surface decomposition of SiH₂Br* to SiH₂* + Br* on the Si termination of Mo₅Si₃(110) by harmonic transition-state theory on r²SCAN+rVV10//rev-vdW-DF2 (remark: the same calculation in rev-vdW-DF2 missed its lab check on barriers) => log10 of the forward rate constant in s⁻¹ at 200 °C 4.4, log10 of the forward rate constant in s⁻¹ at 300 °C 5.8, log10 of the forward rate constant in s⁻¹ at 400 °C 6.9, common logarithm of the rate constant of the back reaction in s⁻¹ per site, at 300 °C and unit coverages 3.2
V_O near the SiO₂/Al₀.₂₅Ga₀.₇₅N interface on the polar faces of Al₀.₂₅Ga₀.₇₅N, 1.4 Å inside the a-SiO₂ layer, measured from interface 2 with the N-face (0001̄) of Al₀.₂₅Ga₀.₇₅N, site bonded to 2 Si atoms by HSE06 (remark: one site in one model) => total spin magnetic moment (q = +2) 0.00 μB, nearest Si–Si spacing across the vacancy for q = +2 3.79 Å